first intermediate in the aqueous cleavage of the Si-Si bond of SiH2(OH)-SiH2OH (a cluster model of silicon) by OH⁻, 3 further explicit waters, etchant at 1 mol/L, associative path; at this point: adduct by B3LYP-D4/C-PCM => Si-Si distance (bond to the leaving group) 2.353 Å
the gas-phase dissociative electron attachment e⁻ + FeBr(CO)3 → Fe(CO)3⁻ + Br by r²SCAN-D4//ωB97X-D3(BJ) (remark: not checked against measurements; a ground state's spin is unsure) => thermochemical threshold energy at 0 K 1.08 eV
beta-Ga2O3 (C2/m), N on O's site, charge +2, spin 1/2, on the O site with 3 Ga at a mean 1.91 Å, about C1 symmetry, nucleus: Ga with 5 O at 1.90 to 2.00 Å, 2.98 Å from the atom with the most spin by r²SCAN on HSE06 geometries (remark: the isotropic part lacks core polarization; in a test radical the isotropic part was over 25% off the all-electron value) => isotropic ⁶⁹Ga hyperfine coupling a -10.8 MHz, axial ⁶⁹Ga hyperfine coupling b (A∥ = a + 2b) 1.44 MHz
ZnMe2 adsorbed on bare Ru(0001), coverage 0.99 per nm², intact by r²SCAN+rVV10 (remark: at best metastable, as a reacted form is lower in r2SCAN+rVV10) => deformation energy of the surface 0.13 eV, deformation energy of the adsorbate 0.46 eV, interaction energy of the deformed adsorbate and surface -2.07 eV, nonlocal dispersion term of the adsorption energy -0.49 eV
LuNiGa$_{2}$ intermetallic (Cmcm), r2SCAN structure, axes a < c < b by LAK + Boltzmann transport with a constant mean free path (remark: not checked against measurements) => transverse orbital magnetoresistance Δρ/ρ (averaged over three axes, with field times mean free path at 100 T nm) 1.4 %, transverse orbital magnetoresistance Δρ/ρ (averaged over three axes, with field times mean free path at 1000 T nm) 27 %, longitudinal orbital magnetoresistance Δρ/ρ (averaged over three axes, with field times mean free path at 100 T nm) 0.35 %, longitudinal orbital magnetoresistance Δρ/ρ (averaged over three axes, with field times mean free path at 1000 T nm) 8.4 %
bixbyite indium sesquioxide, Zn$_{In}$ defect, charge +1, spin 1, on the In site with 6 O at a mean 2.19 Å, about C2 symmetry, nucleus: In with 6 O at 2.12 to 2.27 Å, 2.27 Å from the atom with the most spin, mean of 2 alike by PBEsol on HSE06 geometries (remark: a lower, rearranged state exists) => quadrupole coupling eQVzz/h of ¹¹⁵In 154 MHz, net spin on the atom (in its Voronoi cell) -0.004 electrons
amorphous InGaZnO$_{4}$ bearing 6.9 OH groups per square nanometer, C atom (bonded to 3 H and Zn; one of 2 alike) of intact adsorbed ZnMe2, coverage 0.86 per nm² by HSE06 ΔSCF on r²SCAN+rVV10 geometries (remark: not checked against measurements; one small patch, and a learned potential made the glass; the surface is metastable, as it has a lower form) => core-level C 1s binding-energy shift (relative to C bonded to 3 H and Zn in gaseous ZnMe2) -1.44 eV
W_6 cluster on 1L-MoS$_{2}$, lowest form found, unreacted with the surface by r²SCAN+rVV10 (remark: this method missed its lab check; rests on an intact structure that is metastable against reacting with the surface) => binding energy per atom against isolated adatoms (positive if bound) 3.22 eV, energy per atom relative to the bulk metal 3.21 eV, binding energy per atom against free atoms (positive if bound) 5.14 eV, energy to split into adsorbed clusters of 4 and 2 atoms 5.83 eV, energy to split into adsorbed clusters of 3 and 3 atoms 7.22 eV
substitutional Zn at a site 4.0 Å below the Rh(110) surface by rev-vdW-DF2 (remark: run without spin, though it may be magnetic) => height of Zn above the clean surface's top atoms -3.91 Å, displacement of Zn from the lattice site 0.04 Å, distance from Zn to the nearest Rh 2.67 Å, Bader charge of Zn 0.47 e, largest displacement of a host atom 0.02 Å
amorphous SiO$_{2}$ slab bearing 4.1 OH per square nanometer of surface, band of the O-H stretch of hydrogen-bonded OH bonded to Si (the lower in wavenumber of 2 such; one mode per cell) at the reacting site before the step O-H* + O-SiH3* → (O)2SiH2* + H2 (earlier: SiH3(NiPr2) binds at O-H and loses NiPr2 as HNiPr2), 1.5 nm² cell by DFT-PBEsol (remark: such values missed their lab check in r2SCAN+rVV10; one small patch, and a learned potential made the glass) => harmonic wavenumber 3197 cm-1
gaseous BH2OCH(CH2N(CH3)2)(CH3) by PBE0-D3(BJ) => shortest B-H distance 1.210 Å, longest B-H distance 1.23 Å, B-O distance 1.45 Å, C-O distance 1.40 Å, shortest C-H distance 1.090 Å, longest C-H distance 1.10 Å
ligand-exchange reaction [Cu(NH$_{3}$)(H$_{2}$O)$_{2}$]⁺ + NH$_{3}$ → [Cu(NH$_{3}$)$_{2}$]⁺ + 2 H$_{2}$O in aqueous solution by r²SCAN-D4/SMD//B3LYP-D4 with 12 explicit outer waters (remark: the same calculation in ωB97M-V/SMD missed its lab check; the method's mean absolute error on like measurements is 1.9 log units) => log10 of the binding constant at 25 °C 6.0
bare (110) face of RuAl, surface Ru atom (bonded to H, 6 Al and 4 Ru, and to 2 C of the adsorbate; 0.2 Å above the adsorbate-free surface's top heavy atom; one of 2 alike) beside reacted GaEt3 (split into C2H5Ga (on Al and Ru) and 2 × C2H5 (on Ru)), coverage 1.00 per nm² by PBEsol ΔSCF on r²SCAN+rVV10 geometries (remark: its lab check passed, but had no case like this; other products may be lower) => core-level Ru 3d5/2 binding-energy shift (relative to the substrate's own line) 0.45 eV
WSi2 (I4/mmm), free-standing 0.68 nm thick (110) film, 3 atomic layers, with 5.6 N atoms/nm² adsorbed in an ordered layer on the top face, 300 K, current along [1-10] by RPBE on rescaled r²SCAN geometries (remark: not checked against measurements) => ballistic conductance per width 5.80 G₀/nm, ballistic conductance per cross-sectional area 0.653 ×10¹⁵ S/m², ratio to the bulk's ballistic conductance per area 4.91, ratio to the bulk's conductivity (at the same constant relaxation time) 2.22, ratio to the clean film's ballistic conductance (along the same crystal direction) 0.793
amorphous SiOCN with 11 at.% H (Si$_{40}$O$_{40}$N$_{18}$C$_{10}$H$_{14}$ model), one CH4 molecule, at one cell's bottleneck, in a ring of 9 Si, 2 C, 4 N and 3 O atoms, centred 1.66 Å from the nearest atom of the undisturbed glass, closest contact H to H 1.79 Å by rev-vdW-DF2 on r²SCAN+rVV10 geometries (remark: not checked against measurements; the glass is a bond-switching model) => barrier to permeation (highest point of the easiest path through the glass, relative to the free gas) 1.64 eV, barrier to diffusion (highest point of the easiest path through the glass, relative to the lowest site) 2.00 eV
MgO (magnesium monoxide) (Fm$\bar{3}$m), S$_{O}$ defect, net spin 0 μB at charge +4 and 1 μB at charge +3 by r²SCAN + one-dimensional multiphonon theory with HSE06 coupling (remark: one charge is never the lowest (negative U); the spin is unsure; an unsure charge correction; one vibration describes it poorly; one charge would lose its carrier to a band; from an extrapolated curve; other routes probably dominate; such values missed their lab check badly, and real capture can be far faster) => direct multiphonon capture cross-section at 300 K (electron capture at charge +4) 6.8e-23 cm²
Pt (platinum) (Fm$\bar{3}$m), freestanding (100) thin film (t = 2.94 nm), 15 atomic layers, 300 K, current along [011], by projection on atomic spheres by DFT-PBEsol => share of the ballistic conductance (layer 7 from the top) 6.8 %, share of the ballistic conductance (layer 8 from the top) 6.6 %
bare (110) face of NiAl, surface Ni atom (bonded to 6 Al and 4 Ni, and to Sn of the adsorbate; 0.2 Å below the adsorbate-free surface's top heavy atom) beside intact adsorbed SnCl4, coverage 1.08 per nm² by PBEsol ΔSCF on r²SCAN+rVV10 geometries (remark: its lab check passed, but had no case like this; partly dissociated, with a bond stretched by over 18%; at best metastable, as a reacted form is lower) => core-level Ni 2p3/2 binding energy (from the Fermi level, calibrated to one measured line) 852.99 eV, core-level Ni 2p3/2 binding-energy shift (relative to the substrate's own line) 0.12 eV
gaseous SnMeF2, name: difluoro(methyl)tin by binary-encounter-Bethe (BEB) theory on Hartree-Fock orbitals with an ωB97M-V threshold (remark: not checked against measurements) => total electron-impact ionization cross section at 70 eV 7.57 Å², total electron-impact ionization cross section at 100 eV 7.69 Å², total electron-impact ionization cross section at 200 eV 6.52 Å², total electron-impact ionization cross section at 500 eV 4.04 Å², total electron-impact ionization cross section at 1000 eV 2.51 Å²
the aqueous cleavage of the Si-N bond of Si(CH3)(NH2)2-NHSiH3 (a cluster model of SiCN) by H3PO4, 3 further explicit waters, etchant at 1 mol/L, associative path by r²SCAN-D4/SMD//B3LYP-D4 (remark: this method missed its lab check) => Gibbs energy of the reactant complex relative to the separated reactants (25 °C) -24.1 kJ/mol, Gibbs energy of the first transition state relative to the separated reactants (Si-O forms, 25 °C) 3.6 kJ/mol, Gibbs energy of the first intermediate relative to the separated reactants (adduct, 25 °C) -37.3 kJ/mol, Gibbs energy of the second transition state relative to the separated reactants (2 H transfers, 25 °C) -37.9 kJ/mol, Gibbs energy of the second intermediate relative to the separated reactants (adduct, 25 °C) -69.3 kJ/mol, Gibbs energy of the third transition state relative to the separated reactants (2 H transfers, 25 °C) -22.7 kJ/mol
tetragonal (P42/nmc) Hf0.5Zr0.5O2 with Be on 3.12% of the cation sites and compensating vacancies on 1.56% of the O sites, stress-free, one quasi-random Zr16Hf15BeO63 cell by hybrid DFT (HSE06) (remark: not checked against measurements; the tetragonal cell is distorted, and is tetragonal only on average) => calculated band gap (counting any defect levels) 5.7 eV
lone lead adatom on suspended monolayer 1H-MoS$_{2}$ with one Mo and three of its coordinating S atoms missing, cut from the upper surface, where it lands from above, in a periodic sheet of 77 atoms by r²SCAN+rVV10 => highest filled level relative to the vacuum (on the atom's side) -5.22 eV, lowest empty level relative to the vacuum (on the atom's side) -4.82 eV
gaseous OsOCl3, name: trichlorooxoosmium by ωB97X-D3(BJ) => Os-O distance 1.654 Å, shortest Os-Cl distance (center to ligand) 2.220 Å, longest Os-Cl distance (center to ligand) 2.235 Å, smallest Cl-Os-Cl angle 95 degrees, largest Cl-Os-Cl angle 113 degrees, smallest Cl-Os-O angle 111 degrees
Al self-diffusion along the coincidence interface of Al(111) with N-terminated TiN(111), matched at 13:12 surface cells, rotated by 16.1°, TiN strained by -1.7% and -1.7% by DFT-PBEsol (remark: the same calculation in r2SCAN missed its lab check; an idealized interface; may depend on the cell's width; the interface's composition is only metastable; the clean interface may be only metastable) => migration barrier of the Al vacancy (along [-101]) 1.36 eV, migration barrier of the Al vacancy (along [1-21]) 1.36 eV